Simulation summary

Formula; Symmetry; Method; B0 [GPa]
HfZr4Cu; P4/mmm; HSE06; 101
ordered Mg0.5Hg0.5Te; I-42d, tetragonal; PBEsol; 39
LiLuNiSn; F-43m, cubic; LDA; 105
MgSbS; Pmn21, orthorhombic; PBEsol; 53
CaCuIn5; P4/mmm; PET-OMat-S (machine-learned potential); 37
CaAg2GaS4; I-42m, tetragonal; MACE-MPA-0 (machine-learned potential); 53
LaInSe2; Amm2; PBEsol; 64
TiSTe; P63mc; r2SCAN+rVV10; 33
BaPtZn3; I4mm; PET-OMAD-S (machine-learned potential); 61
Mo3Ag; P2/m; HSE06; 196
CaZn3V2O8; R-3m, rhombohedral; PET-OMat-S (machine-learned potential); 147
KSnAs; R3m, rhombohedral; PBEsol; 29
Fr2KYBr6; Fm-3m, cubic; PET-MAD-S 1.6 (machine-learned potential); 14
MgGa2Se4; I-4, tetragonal; r2SCAN; 38
LiBa4AuC2O10; I-42m, tetragonal; HSE06; 70
Mg2GeSiP4; I-4; MACE-MPA-0 (machine-learned potential); 78
Nb2RuAl3; R-3m; PET-OMAD-S (machine-learned potential); 161
Ga4AlAsP4; R3m, rhombohedral; PBEsol; 82
Cs2LiWF6; Fm-3m, cubic; PBEsol; 42
ordered InP0.6Sb0.4; I-4m2, tetragonal; PBEsol; 55
ordered Cs0.75Rb0.25O; C2, monoclinic; PBEsol; 29
SrCaAu2As2; Imm2, orthorhombic; SevenNet-l3i5 (machine-learned potential); 53
NaAgTl2S2Se2; C2, monoclinic; PBEsol; 38
ZnRh2; Fd-3m, cubic; HSE06; 186